Calculations on CH₂CH(O)CHCH_ads on iridium (111) with rev-vdW-DF2 yield a minimum adsorbate–surface C–Ir distance of 2.04 Å, a minimum adsorbate–surface O–Ir distance of 1.97 Å, a r_max(C–C), adsorbate-internal bonds of 1.54 Å and a C–O bond distance in the adsorbate of 1.40 Å.